Q: What does HSE give for the Sc–vacancy complex (ScGa–VGa) in wurtzite gallium nitride (P6<sub>3</sub>mc) (N↑ − N↓ equivalent to 1 μB at q = -2 and 0 μB at q = -3)?
A: The mass-weighted displacement ΔQ between charge states -2 and -3 is 1.67 amu^½ Å and the maximum ionic displacement between the -2 and -3 charge states is 0.10 Å.

Task: estimate the ωB97M-V//r2SCAN+rVV10 result for the reaction N-H* + HfCl4 → N-HfCl3* + HCl at a full inhibitor layer of benzenethiol (bound by PhSH + NH2* → C6H5S* + NH3; 3.4 per nm²) on amorphous Si<sub>3</sub>N<sub>4</sub> surface with 4.3 NH<sub>2</sub> nm⁻² and 4.3 NH nm⁻² (in-plane cell area 1.16 nm²) (remark: not checked against measurements; its edge-sharing tetrahedra may be unusually reactive; one patch of a glass that a learned potential made; the slab has a lower form).
Answer: transition-state energy relative to the separated reactants 1.29 eV, activation barrier from the adsorbed state 1.84 eV, transition-state destabilization by the inhibitor (positive if raised), inhibited minus uninhibited surface at their respective best sites 2.62 eV, reaction energy to the adsorbed products, relative to the separated reactants 1.20 eV and reaction energy from the separated reactants to the separated products 1.40 eV

Task: estimate the rev-vdW-DF2 result for the band of the twist of CH2 bonded to C and N (2 modes per cell) at the reacting site after the step O-H* + O-Hf(NEtMe)3* → (O)2Hf(NEtMe)2* + HNEtMe (earlier: Hf(NEtMe)4 binds at O-H and loses NEtMe as HNEtMe) on amorphous SiO2 with 4.1 OH per nm² (1.5 nm² cell) (remark: such values missed their lab check in r2SCAN+rVV10; one small patch, and a learned potential made the glass; the product may have lower forms).
Answer: harmonic vibrational frequency (intensity-weighted average) 1292 cm-1

Q: What does HSE06 on r2SCAN+rVV10 geometries give for a brookite cell of 16 TiO<sub>2</sub> units with silicon on 1 of its titanium sites (cell and ions fully relaxed at 0 GPa, P1) (remark: not checked against measurements; the brookite cell's phonons weren't tested)?
A: The theoretical energy gap is 3.85 eV.

Task: estimate the ωB97M-V//ωB97X-D3(BJ) result for the gas-phase dissociative electron attachment e⁻ + V(O)Me → VO⁻ + CH3 (remark: not checked against measurements).
Answer: thermodynamic threshold energy at 0 K 1.27 eV

Task: estimate the a collision-limit estimate on CCSD(T)//PBE0-D3(BJ) result for the gas-phase reaction RhCl(cod) → Rh(cod) + Cl (cod: 1,5-cyclooctadiene) (remark: not checked against measurements).
Answer: log₁₀ of the upper-bound high-pressure-limit rate coefficient in s⁻¹ at 200 °C -27.4, log₁₀ of the upper-bound high-pressure-limit rate coefficient in s⁻¹ at 300 °C -19.6 and log₁₀ of the upper-bound high-pressure-limit rate coefficient in s⁻¹ at 400 °C -14.2

Task: estimate the HSE result for the vacancy–H complex (Vac<sub>Mg</sub>–H<sub>i</sub>) in periclase (magnesium oxide) (charge 0, spin 1/2, about C4v symmetry, nucleus: Mg with 6 O at 2.04 to 2.15 Å, 2.14 Å from the atom with the most spin, mean of 4 alike) (remark: HSE06, which gave the structure, may spread the hole too far).
Answer: ²⁵Mg quadrupolar coupling constant C<sub>Q</sub> 3.39 MHz, asymmetry of the EFG tensor 0.47, spin density integrated over the atom's Voronoi cell -0.005 electrons, l = 0 projected spin population in the atom's PAW sphere -0.001 electrons, p-orbital spin population in the atom's PAW sphere -0.001 electrons and integrated d spin density inside the atomic PAW sphere -0.001 electrons

Task: estimate the PBE0-D3(BJ)//ωB97X-D3(BJ) result for the homogeneous gas reaction in which BBr<sub>3</sub> and Zn(C<sub>2</sub>H<sub>5</sub>)<sub>2</sub> swap ligands to yield BBr<sub>2</sub>CH<sub>2</sub>CH<sub>3</sub> and Zn(C<sub>2</sub>H<sub>5</sub>)Br (remark: not checked against measurements).
Answer: molar reaction enthalpy Δ<sub>r</sub>H at T = 298 K -139.2 kJ mol⁻¹

Experiment gives MgIn3 (Pm-3m) a = 4.6 Å (L1_2 (AuCu3 type)).
Task: estimate the r²SCAN result for MgIn3 (Pm-3m).
Answer: length of lattice vector a 4.5981 Å

Q: What does GGA-PBEsol give for TiO<sub>2</sub> in the rutile structure with Zr occupying 1 of the Ti sites in 8 formula units ((101) film commensurately strained to RuO<sub>2</sub>, P-1 symmetry, axes in the ideal rutile setting) (remark: not checked against measurements; for one orientation of the dopants)?
A: The length of lattice vector a is 4.632 Å, the unit-cell dimension b is 4.466 Å, the c-axis lattice constant is 2.999 Å, the volume per f.u. is 31.00 Å3 and the maximum deviation of the cell angles from 90° is 1.9 °.

Q: What does RPBE give for Rh self-diffusion in the Σ5 (210)[001] symmetric tilt GB of fcc Rh (remark: the same calculation in r2SCAN missed its lab check)?
A: The E<sub>a</sub> along [001], with any defect formation energy included is 1.80 eV, the E<sub>a</sub> along [1-20], with any defect formation energy included is 2.11 eV and the change in diffusion activation energy from bulk to boundary (direction of lowest activation energy) is -1.64 eV.

Q: What does r2SCAN-D4/SMD//B3LYP-D4 give for H<sub>3</sub>PO<sub>4</sub> attack on cluster-modeled low-k organosilicate (Si(OSiH<sub>3</sub>)<sub>2</sub>(CH<sub>3</sub>)-OSiH<sub>3</sub>) in water with Si-O bond rupture (3 added explicit waters, c(etchant) = 1 mol/L, along the associative path) (remark: this method missed its lab check)?
A: The ΔG‡ at 25 °C (maximum rise in G from the reactants or any prior minimum) is 84.5 kJ mol⁻¹ and the log10 of the per-bond transition state theory rate in s⁻¹ at 25 °C in 1 M etchant is -2.0.

Q: What does PBE0-D3(BJ) give for gaseous YCp2F?
A: The dipole moment of the molecule, μ is 2.06 D, the E<sub>HOMO</sub> is -6.65 eV, the theoretical HOMO–LUMO gap is 5.23 eV, the zero point energy is 443.8 kJ mol⁻¹, the S⦵(298 K) is 458 J/(mol K) and the harmonic frequency of the mode with the highest IR intensity is 798 cm-1.

Task: estimate the HSE06 on r2SCAN geometries result for an O atom (bonded to 2 In and 2 Zn at 1.91 to 2.29 Å) in amorphous multicomponent oxide with In, Ga and Zn cations in a mole ratio of 3:1:2 (quenched sample no. 4, free of defects) (remark: such values missed their lab check; a learned potential made the glass; the sign means little, as η is near 1).
Answer: nuclear quadrupole coupling constant C_Q of ¹⁷O 1.94 MHz

Task: estimate the r²SCAN result for In<sub>2</sub>O<sub>3</sub> (Ia-3) doped on In sites at an atomic ratio Sc/(Sc + In) = 6.25% (1.9×10²¹ cm⁻³) (periodic supercell, dopant charge state q = 0, site next to 6 O, undoped r2SCAN cell parameters, site point group 2, SOC not included) (remark: not checked against measurements; another form is close in energy, and other methods may prefer it).
Answer: CB group velocity divided by that of the pristine host, corrected for supercell folding and taken at the level one electron per impurity atom would reach 0.97, unfolded CB spectral weight at E<sub>F</sub> assuming 1 e⁻ per dopant 95 %, Sc contribution to the conduction band at the energy reached by filling it with one electron per dopant 1.4 % and projection of the pristine host conduction band onto the atom the dopant replaces, at the Fermi energy assuming one electron per dopant 3.4 %

Task: estimate the rev-vdW-DF2//r2SCAN+rVV10 result for MoCl5 adsorbed on a full inhibitor layer of trichloro(propyl)silane (bound by Si(nPr)Cl3 → SiC3H7* + 3 Cl*; 2.0 per nm²), less one molecule per cell, on bare Mo(110) (1.54 nm² cell) (remark: not checked against measurements; its electronic state is in doubt; the inhibitors move aside, over an unknown barrier; the reference layer relaxed to a lower form).
Answer: energy of molecular adsorption, with negative values meaning bound -5.00 eV

Q: What does ωB97X-D3(BJ) give for gaseous HOSiH2OSiH2OSiH2F?
A: The electric dipole magnitude is 1.22 D.

Q: What does ωB97M-V/SMD//B3LYP-D4 give for the fifth intermediate in the aqueous cleavage of the Si-N bond of Si(NH2)3-NHSiH3 (a cluster model of silicon nitride) by two HF (3 further explicit waters, etchant at 1 mol/L, its parts already together, associative path; at this point: adduct)?
A: The WBI of the Si–N bond to the leaving group is 0.43, the IAO charge on the central Si atom is 1.80 e and the IAO atomic charge on the departing N atom is -0.92 e.

Q: What does HSE give for V_O + 2 H near the a-Al<sub>2</sub>O<sub>3</sub>/a-InGaZn<sub>4</sub>O<sub>7</sub> interface (a-InGaZn<sub>4</sub>O<sub>7</sub> side of interface 1, d = 6.4 Å) (remark: one site in one model; a lower structure may be missing; the passivant doesn't stay bonded at the defect; a nearby site is lower; a lower state of another sort isn't counted; includes a wider rearrangement of the stack; not checked against measurements)?
A: The binding energy of 2 H relative to free atoms (positive = bound), in charge state +2 before and after is 6.37 eV.

Q: What does B2GP-PLYP-D3(BJ)//ωB97X-D3(BJ) give for the gas-phase dissociative electron attachment e⁻ + Al(CH2SiMe3)Cl2 → AlCl2 + CH2SiMe3⁻ (remark: not checked against measurements)?
A: The thermodynamic threshold energy at 0 K is 2.83 eV.

Task: estimate the r²SCAN result for a freestanding 1.83 nm (001) film of TiAl (titanium aluminide) (P4/mmm) (orientation relative to the four-atom cell axes, 9 atomic planes with aluminum as the outermost plane on each side) (remark: not checked against measurements).
Answer: energy ΔE above the bulk crystal at T = 0 K with Al metal as the reservoir for atoms in excess of stoichiometry 0.148 eV per atom and nominal-area surface energy γ (0 K, excess atoms at the chemical potential of bulk Al metal) 1.35 J/m^2

Q: What does r2SCAN molecular dynamics give for the germanium recoil atom in ordered Si<sub>0.5</sub>Ge<sub>0.5</sub> (F-43m) (4-fold coordinated by Si, 144 atoms in the cell, 0 K, knock-on direction ≈3° from [110] and 33° from an outward bond vector, Ge atom 3.9 Å ahead and 0.2 Å off that line)?
A: The peak displacement of the struck atom (6.91 eV recoil) is 1.70 Å, the peak displacement of the struck atom (8.29 eV recoil) is 1.96 Å, the peak displacement of the struck atom (9.95 eV recoil) is 2.20 Å, the peak displacement of the struck atom (11.9 eV recoil) is 2.47 Å, the peak displacement of the struck atom (14.3 eV recoil) is 2.76 Å and the peak displacement of the struck atom (17.2 eV recoil) is 3.07 Å.

Q: What does r²SCAN give for Ge on N's site in wurtzite AlN (P63mc) (in its lowest form at each charge) (remark: not checked against measurements)?
A: The lowest eigenvalue of the elastic dipole tensor in charge state 0 (positive for lattice expansion) is 20.2 eV, the second-largest principal component of the elastic dipole tensor for charge state 0 (positive if the defect expands the lattice) is 25.4 eV and the largest principal value of the elastic dipole tensor in charge state 0 (positive for lattice expansion) is 27.2 eV.

Q: What does ωB97M-V//ωB97X-D3(BJ) give for the gas-phase dissociative ionization e⁻ + GaMe2(NEt2) → GaMe(NEt2) + CH3⁺ + 2 e⁻ (remark: not checked against measurements)?
A: The thermodynamic threshold energy at 0 K is 13.04 eV.

Task: estimate the RPBE-D3//r2SCAN+rVV10 result for SiMe3(OH) adsorbed on bare Si(100), with buckled dimers (p(2×2)) (coverage 0.85 per nm², reacted: split into SiC3H9 (on Si) and OH (on Si), 1 Si-O bond opened) (remark: the same calculation in r2SCAN+rVV10 missed its lab check; other products may be lower).
Answer: reactive adsorption energy from the gas (negative if exothermic) -1.97 eV

Q: What does ωB97M-V//ωB97X-D3(BJ) give for the gas-phase dissociation AlEt → Al + C2H5 (remark: not checked against measurements)?
A: The dissociation energy at 0 K is 2.82 eV.

Q: What does rev-vdW-DF2 give for MeCHO adsorbed on bare Ru(0001) (coverage 0.99 per nm², reacted: split into C2H3O (on Ru) and H (on Ru), 1 C-H bond opened) (remark: the same calculation in r2SCAN+rVV10 missed its lab check; other products may be lower)?
A: The reactive adsorption energy from the gas (negative if exothermic) is -1.65 eV.

Task: estimate the ωB97M-V/C-PCM//B3LYP-D4 result for the aqueous reaction H3PO4 + Ge(OH)3(NHGe(OH)3) → P(O)(OH)2(OGe(OH)3) + Ge(OH)3(NH2) (un-ionized molecules at 1 M in pure water, without explicit solvation) (remark: checked against only a few measurements).
Answer: reaction free energy at 25 °C -15.4 kJ mol⁻¹

Q: What does RPBE on r2SCAN+rVV10 geometries give for one tantalum atom on an unsupported 1H-phase MoS<sub>2</sub> monolayer with one sulfur vacancy on the upper side (remark: the same calculation in r2SCAN+rVV10 missed its lab check)?
A: The transition-state energy for penetration relative to the free atom is -1.95 eV and the energy of the penetration transition state referenced to the adatom on the pristine sheet is 0.36 eV.

Task: estimate the harmonic transition-state theory on RPBE//rev-vdW-DF2 result for the reaction SiClI3* → SiClI2* + I* on Si-terminated NiSi2(111) (remark: the reactant is unbound in this method, so this means little).
Answer: log10 k<sub>fwd</sub> (s⁻¹) at 200 °C 9.2, log10 k<sub>fwd</sub> (s⁻¹) at 300 °C 9.9 and log10 k<sub>fwd</sub> (s⁻¹) at 400 °C 10.4

Task: estimate the r²SCAN result for an In atom (bonded to 5 O; to 6 O without the defect; 2.68 Å from the defect) at an O vacancy (charge +2; the missing O was bonded to 2 In and 2 Zn; nearest metals In at 2.4 Å, Zn at 2.5 Å, Zn at 2.5 Å, In at 2.7 Å and Zn at 3.0 Å) in amorphous multicomponent oxide with In, Ga and Zn cations in a mole ratio of 5:1:3 (remark: not checked against measurements; a learned potential made the glass; without the cell's charged background, about 0.2 eV higher per unit of positive charge; with the core hole its sign may differ).
Answer: initial-state indium 1s core-electron binding energy minus its mean value in the film without defects 0.18 eV and In 1s binding energy shift without final-state effects, relative to the same atom in the absence of the defect 0.08 eV

Q: What does r2SCAN-D4//ωB97X-D3(BJ) give for the dissociation of gaseous Mo(C<sub>4</sub>H<sub>6</sub>)(CO)<sub>3</sub> into Mo(C<sub>4</sub>H<sub>6</sub>)(CO)<sub>2</sub> and CO (ligand: butadiene) (remark: not checked against measurements)?
A: The dissociation energy at 0 K is 2.13 eV.